{"compound": "tetragonal ordered Hf0.5Ti0.5N", "space_group": "P4/mmm", "system": "biaxial ε∥ = +2%, (001) plane", "method": "DFT (PBE)", "lowest optical phonon frequency at Γ (imaginary shown as negative) [cm-1]": 192.3}
{"compound": "monoclinic ScInGa2N4", "space_group": "Pm", "system": "+1.5% [100] uniaxial strain", "method": "DFT (PBE)", "lowest optical phonon frequency at Γ (imaginary shown as negative) [cm-1]": 99.04}
{"compound": "CdZn3S3Se", "space_group": "Pm", "system": "+1% biaxial strain in the (001) plane", "method": "DFT (PBEsol)", "lowest optical phonon frequency at Γ (imaginary shown as negative) [cm-1]": 45.52, "⟨ε∞⟩": 6.412, "isotropically averaged refractive index n(λ → ∞)": 2.532}
{"compound": "Li4H3O3I", "space_group": "P21/m", "method": "PW91", "lowest optical phonon frequency at Γ (imaginary shown as negative) [cm-1]": 46.24}
{"compound": "orthorhombic V2TiMoO8", "space_group": "Cmmm", "method": "SevenNet-0 (machine-learned potential)", "lowest optical phonon frequency at Γ (imaginary shown as negative) [cm-1]": -50.62}
{"compound": "tetragonal GeScGaTe4", "space_group": "I-4m2", "method": "PET-MAD-S 1.6 (machine-learned potential)", "lowest optical phonon frequency at Γ (imaginary shown as negative) [cm-1]": -80.64}
{"compound": "trigonal LiInB2C2", "space_group": "P-3m1", "method": "PET-OMat-S (machine-learned potential)", "lowest optical phonon frequency at Γ (imaginary shown as negative) [cm-1]": -72.01}
{"compound": "tetragonal Mg7La", "space_group": "P4/mmm", "system": "biaxial ε∥ = -2%, (001) plane", "method": "DFT (PBEsol)", "lowest optical phonon frequency at Γ (imaginary shown as negative) [cm-1]": 88.11}
{"compound": "tetragonal GaAl2PAs2", "space_group": "I-4m2", "method": "GFN1-xTB (tight binding)", "lowest optical phonon frequency at Γ (imaginary shown as negative) [cm-1]": 63.78}
{"compound": "gamma-GaSe", "space_group": "R3m", "system": "biaxial ε∥ = +3%, (0001) plane", "method": "r²SCAN+D3(BJ)-ATM", "lowest optical phonon frequency at Γ (imaginary shown as negative) [cm-1]": 59.07}
{"compound": "SiO2", "space_group": "P6222", "method": "Tersoff (force field)", "lowest optical phonon frequency at Γ (imaginary shown as negative) [cm-1]": -116.0}
{"compound": "Y3InN4", "space_group": "R-3m", "method": "MACE-MPA-0 (machine-learned potential)", "lowest optical phonon frequency at Γ (imaginary shown as negative) [cm-1]": 72.11}